Computed values

| compound | space group | case | method | remark | result |
|---|---|---|---|---|---|
| Mo | Im-3m | randomly placed Pt atoms on Mo sites, 12.0 per 100 lattice sites | r2SCAN on PBEsol geometries | - | approximate relative contribution of molybdenum to the PDOS at E_F 87 %; approximate relative contribution of platinum to the PDOS at E_F 13 % |
| hexagonal Ru | P63/mmc, hexagonal | randomly distributed substitutional Mg on Ru sites, 6.2 per 100 lattice sites | r2SCAN on PBEsol geometries | - | approximate relative contribution of ruthenium to the PDOS at E_F 100 %; approximate relative contribution of magnesium to the PDOS at E_F 0.0 % |
| cubic NiAl | Pm-3m, cubic | randomly distributed substitutional Cu on Ni sites, 11.8 per 100 lattice sites, or 24% of the Ni sites | r2SCAN on PBEsol geometries | - | approximate relative contribution of nickel to the PDOS at E_F 80 %; approximate relative contribution of aluminum to the PDOS at E_F 11 %; approximate relative contribution of copper to the PDOS at E_F 9 % |
| cubic Al2La | Fd-3m, cubic | antisite mixing between the sublattices, long-range order parameter 0.01, where 1 is ordered and 0 random | r2SCAN on PBEsol geometries | the lattice partly rebuilt itself on relaxing; a cell changed shape, which a film might not allow; not fully relaxed | approximate relative contribution of lanthanum to the PDOS at E_F 76 %; approximate relative contribution of aluminum to the PDOS at E_F 24 % |